DFT results

Task: estimate the vdW-DF-cx result for ZrTe2 (Cmc21) (remark: doubtful).
Answer: electronic density of states near the Fermi level (within about 0.4 eV) 0.319 states/eV per atom